DFT results

Formula; Symmetry; Case; Method; Remark; Result
Al3In2N6Sc (10-10) surface; P31m; film 14.8 angstroms in thickness; DFT-PBEsol; -; electron affinity 3.76 eV
ordered InSe0.5S0.5 (1 0 0) surface; Pmn2_1; film 8.1 angstroms in thickness; DFT (LDA); doubtful: it includes the strain energy of another functional's geometry; surface energy per unit area 0.40 J/m²
WGeSi; Cmcm; (001) surface, 4.6 Å film; DFT-PBE; -; average DOS within approximately ±0.2 eV of the Fermi level 0.797 states/eV per atom
InSSe2Y; -; Y-site Ca in a sheet, dopant: Ca, 25%; WC; doubtful; work function Φ 7.16 eV
AlCl2CrO2; Pmm2; ultrathin sheet, layer number N = 1; DFT-r2SCAN; doubtful; VBM depth below vacuum 6.60 eV
Cu2Al3; I4/mmm; Cd substituting for Al (next to 8 Al and 4 Cu), 1 in 15; DFT-r2SCAN; -; average DOS within approximately ±0.4 eV of the Fermi level 0.321 states/eV per atom
CGeSi3Sn; P1; -; DFT-PBE; -; conduction-band effective mass 0.23 m₀
CHf2N; R-3m; -; DFT-r2SCAN; -; average DOS within approximately ±0.4 eV of the Fermi level 0.205 states/eV per atom